Calculated properties

* Mn$_{2}$Ga$_{3}$ (P-3m1), -3.6% biaxial strain in the (0001) plane, other dimensions held: PET-OMat-S (machine-learned potential) energy difference ΔE with respect to the unstrained lattice 30.67 meV per atom, mean biaxial stress (tension positive) -9.394 GPa
* UIrGa5 (P4/mmm), +1.5% uniaxial strain along [100]: SevenNet-0 (machine-learned potential) energy difference ΔE with respect to the unstrained lattice 1.262 meV per atom, uniaxial tensile stress (negative in compression) 1.492 GPa
* BaMn$_{2}$Ge$_{2}$ (I4/mmm), -1% biaxial strain in the (001) plane: SevenNet-l3i5 (machine-learned potential) energy difference ΔE with respect to the unstrained lattice 1.186 meV per atom, mean biaxial stress (tension positive) -0.927 GPa
* Fe$_{4}$ZnGa$_{3}$ (R-3m), -2.4% uniaxial strain along [1-100], other dimensions held: r2SCAN (remark: doubtful) energy difference ΔE with respect to the unstrained lattice 5.225 meV per atom, uniaxial tensile stress (negative in compression) -5.333 GPa
* LaAlF$_{6}$ (Fm-3m), -1% uniaxial strain along [110]: r2SCAN energy difference ΔE with respect to the unstrained lattice 0.246 meV per atom, uniaxial tensile stress (negative in compression) -0.442 GPa
* As2Ga2S3Te3 (R3m), -1% biaxial strain in the (0001) plane: rev-vdW-DF2 energy difference ΔE with respect to the unstrained lattice 1.724 meV per atom, mean biaxial stress (tension positive) -1.176 GPa
* zinc-blende BeSe (F-43m), -1% biaxial strain in the (111) plane: PET-OMat-S+D3(BJ) (machine-learned potential) energy difference ΔE with respect to the unstrained lattice 2.074 meV per atom, mean biaxial stress (tension positive) -2.034 GPa
* Ca2MoO5 (C2), -2.25% biaxial strain in the (001) plane, other dimensions held: PBEsol energy difference ΔE with respect to the unstrained lattice 8.960 meV per atom, mean biaxial stress (tension positive) -4.013 GPa
* Lu$_{3}$O (P6$_{3}$/mcm), +1.6% biaxial strain in the (10-10) plane, other dimensions held: r2SCAN (remark: doubtful) energy difference ΔE with respect to the unstrained lattice 6.022 meV per atom
* Ga$_{7}$As$_{6}$Sb (R3m), +3% biaxial strain in the (0001) plane: PBEsol energy difference ΔE with respect to the unstrained lattice 17.57 meV per atom, mean biaxial stress (tension positive) 3.875 GPa
* Ag$_{4}$WO$_{5}$ (I4/m), -2% biaxial strain in the (001) plane: r2SCAN energy difference ΔE with respect to the unstrained lattice 5.349 meV per atom, mean biaxial stress (tension positive) -2.856 GPa
* Pb$_{7}$S$_{3}$SeTe$_{3}$ (R3m), -4.5% biaxial strain in the (10-10) plane: PBEsol energy difference ΔE with respect to the unstrained lattice 31.11 meV per atom, mean biaxial stress (tension positive) -3.836 GPa
* 15R-ZnS (R3m), +0.75% shear strain between [1-100] and [11-20]: MACE-MPA-0 (machine-learned potential) energy difference ΔE with respect to the unstrained lattice 0.107 meV per atom, shear stress 0.222 GPa
* stannite Cu2CdGeSe4 (I-42m), -4.5% biaxial strain in the (100) plane: PET-OMat-S+D3(BJ) (machine-learned potential) energy difference ΔE with respect to the unstrained lattice 16.79 meV per atom, mean biaxial stress (tension positive) -2.680 GPa
* Hg$_{3}$TeSe$_{2}$ (Cmc2$_{1}$), -2% uniaxial strain along [001]: GAM energy difference ΔE with respect to the unstrained lattice 2.236 meV per atom, uniaxial tensile stress (negative in compression) -0.940 GPa
* hexagonal La2O3 (P-3m1), +1.8% shear strain between [11-20] and [1-100]: PBEsol energy difference ΔE with respect to the unstrained lattice 0.694 meV per atom, shear stress 0.776 GPa